Calculated properties

DFT-PBEsol predicts that a (10-10)-oriented In3PAs2 surface [#164] (3.4 Å film) (remark: doubtful) has a DOS near E_F (about ±0.2 eV) of 0.455 states/eV per atom.
r²SCAN+D4 gives a neutral Na vacancy in CsNaHgTe2 [#12] (30-atom cell) a total spin moment m_s of the cell of 1 μ_B and a largest local magnetic moment (spin contribution) of 0.131 μ_B.